Computed values

compound & space group & theory & result \\
\hline
Mn$_{4}$O$_{9}$Zn$_{5}$ & Cmc2$_{1}$ & r²SCAN & max. atomic moment 3.91 Bohr magnetons; magnetisation μ$_{0M}$ 0.00 T; energetic preference for ferromagnetism over the lowest-lying alternative ordering -175 meV per magnetic atom \\
film of rhombohedral alumina(01$\bar{1}$2) on columbite magnesium niobate (010) & - & r²SCAN+rVV10 with HSE06 band edges & valence band offset ΔE$_{v}$ (positive if lower in MgNb$_{2}$O$_{6}$) 0.682 eV; conduction band offset ΔE$_{c}$ (positive if lower in MgNb$_{2}$O$_{6}$) 3.70 eV \\